DFT results

The (100) surface of TiNbO4 in Cmmm (6.6 Å film) was studied in PET-OMat-S (machine-learned potential), where its γ_surf equals 0.46 J/m².